crystal	symmetry	case	functional	remark	result
Pd₇BiTe₂	#139	(100) surface plane, 4.3 Å thick layer	DFT (r2SCAN)	-	calculated band gap E_g 0.0 eV
V₁₂Al₃Sn	#202	-	OFR2	-	DOS near E_F (about ±0.4 eV) 1.372 states/eV per atom
HfPt2S2Se4	P3m1	Cl substituting for S (next to 3 Hf), 1 in 8	r2SCAN+D3(BJ)	-	energy of substitution 0.2 eV
FeBi₂	#140	Cd_Bi, 1 out of 16	DFT (LDA)	doubtful	total spin moment per cell 19.55 Bohr magnetons
GaAl₂BN₄	#82	(100) surface plane, 10.6 Å thick layer	DFT (PBEsol)	doubtful: a missing or small moment may come from starting with too little spin, or none	EA 5.8 eV
PdNi₂Ge₂	#6	-	PET-OMat-S (machine-learned potential)	-	bulk modulus B 145 GPa
Y₃Rh₂Sn	-	(101) thin film, about 10 Å thick, orientation given in the ordered crystal's axes, with platinum in place of the outermost rhodium	DFT (PBEsol)	-	work function φ 3.7 eV
Ni₂GaGe₂	#59	(100) surface plane, 6.0 Å thick layer	DFT (r2SCAN)	-	work function φ 4.8 eV
Zr₅Fe₄Rh	#123	-	hybrid DFT (HSE06)	-	DOS near E_F (about ±0.2 eV) 0.486 states/eV per atom; spin polarization near E_F -9.85 %; largest local magnetic moment (spin contribution) 2.404 Bohr magnetons
Au₄InSi	#2	(100) surface plane, 8.9 Å thick layer	SG4	doubtful: the cells may differ in a second way, such as a distortion that only some of them made, so their differences needn't come from the stated change	DOS near E_F (about ±0.2 eV) 0.361 states/eV per atom
Ra₂AsI	#166	neutral Iᵢ, simulation box of 28 atoms	DFT (PBEsol)	-	total spin moment per cell 1 Bohr magnetons
CdZn2Se3	P3m1	Al substituting for Zn (site 1 of 2), 1 in 8	DFT (PBEsol)	-	energy of substitution 0.7 eV